Simulation summary

formula; space group; method; λ (r2SCAN, 0.1 holes/atom); r2SCAN ωln for hole doping of 0.1 per atom [meV]; r2SCAN superconducting transition temperature from anisotropic theory with 0.1 holes per atom [K]; superconducting critical temperature Tc at a hole concentration of 0.1 per atom in r2SCAN [K]; measured
BaAg2SiTe4; I222; r²SCAN; 0.50; 4.7; 0.7; 0.6; -
Cu2HgGeSeS3; Cm; r²SCAN; 0.26; 12.7; 0.0; 0.0; -
Ag3AsSe4; Pmn21; r²SCAN; 0.62; 7.0; 2.0; 1.8; -
ZnSnSb2; I-42d; r²SCAN; 0.30; 9.8; 0.0; 0.0; -
Cu3AsS4; Pmn21; r²SCAN; 0.22; 17.3; 0.0; 0.0; -
zinc-blende BeSe; F-43m; r²SCAN; 0.50; 27.7; 3.2; 3.2; -
AgCu2PSe4; I-42m; r²SCAN; 0.44; 11.7; 0.8; 0.8; -
Mg2In2Te5; P-3m1; r²SCAN; 1.01; 3.9; 3.0; 2.9; -
Ag2GeTe3; Cmc21; r²SCAN; 0.38; 4.9; 0.1; 0.1; -
CuCdAlTe3; Cm; r²SCAN; 0.23; 8.0; 0.0; 0.0; -
YNiSb; F-43m; r²SCAN; 0.21; 16.8; 0.0; 0.0; -
InGeSe; R-3m; r²SCAN; 0.47; 11.9; 2.1; 1.1; -
zinc-blende SiC; -; r²SCAN; 0.38; 58.7; 1.7; 1.7; SiC (3C, F-43m): superconducting temperature 1.4 K (heavily boron-doped bulk, effective B concentration above 1e21 cm-3, approximate)
PbBi4Te7; P-3m1; r²SCAN; 0.57; 5.6; 1.2; 1.1; -
Ag2HgGeSe3S; Cm; r²SCAN; 0.51; 5.6; 0.7; 0.7; -
Y2ScN3; P-3m1; r²SCAN; 0.26; 37.5; 0.1; 0.0; -
BiGeTe3; P-31m; r²SCAN; 0.19; 6.0; 0.0; 0.0; -
Ga2GeTe; I-42d; r²SCAN; 0.43; 12.5; 0.7; 0.7; -
rhombohedral Sb2Te3; R-3m; r²SCAN; 0.47; 7.1; 0.7; 0.6; Sb2Te3 (monoclinic C2/m, metastable (quenched from high pressure)): superconducting temperature 1.75 K (polycrystal, fully superconducting below this, ambient pressure)
ordered Hg0.5Cd0.5S; P3m1; r²SCAN; 0.20; 6.9; 0.0; 0.0; -
ordered GeTe0.5S0.5; P21/m; r²SCAN; 0.94; 6.8; 5.0; 4.8; -
orthorhombic ZnSnN2; Pna21; r²SCAN; 0.14; 25.8; 0.0; 0.0; -
hexagonal GeSb4Te7; P-3m1; r²SCAN; 0.69; 6.9; 2.6; 2.6; -